{"formula": "Cr(CO)6 on hydroxylated monoclinic HfO2(-111) with 2.3 terminal and 2.3 bridging OH per nm²", "case": "undissociated, 0.76 molecules/nm²", "xc": "ωB97M-V//r2SCAN+rVV10", "remark": "not checked against measurements; a bond of the surface opens", "adsorption energy (negative if bound) [eV]": -0.94}
{"formula": "acetic acid adsorbed on α-cristobalite SiO2(101) with 4.9 Si-CH3 per nm²", "case": "undissociated, 0.61 molecules/nm²", "xc": "r2SCAN+rVV10", "remark": "not checked against measurements", "adsorption energy (negative if bound) [eV]": -0.50}
{"formula": "TaCl5 adsorbed on Si(111), with one CH3 on each top Si atom", "case": "coverage 0.87 per nm², intact", "xc": "RPBE-D3//r2SCAN+rVV10", "remark": "not checked against measurements; the gap nearly closes, so it's sensitive to the cell and method", "adsorption energy (negative if bound) [eV]": -0.39}
{"formula": "ScCp3 adsorbed on hydroxylated α-Al2O3(0001), with 15.3 bridging OH per nm²", "case": "undissociated, 0.73 molecules/nm²", "xc": "rev-vdW-DF2//r2SCAN+rVV10", "remark": "not checked against measurements", "adsorption energy (negative if bound) [eV]": -0.74}
{"formula": "EtI adsorbed on amorphous Si3N4 with 4.3 NH2 and 4.3 NH per nm²", "case": "undissociated, 0.86 molecules/nm²", "xc": "HSE06-D3//r2SCAN+rVV10", "remark": "not checked against measurements; one small patch, and a learned potential made the glass; the surface is metastable, as it has a lower form", "adsorption energy (negative if bound) [eV]": -0.68}